{"formula": "α-cristobalite SiO2(101) with 4.9 single silanols per nm²", "case": "band of the O-H stretch of OH bonded to Ru (one mode per cell) at the reacting site after the step O-Ru(C5H5)* + H2O → O-Ru(OH)* + CpH (earlier: RuCp2 binds at O-H and loses Cp as CpH), 1.6 nm² cell", "xc": "rev-vdW-DF2", "remark": "not checked against measurements; the product may have lower forms", "surface-normal component of the infrared intensity per cell [km/mol]": 21}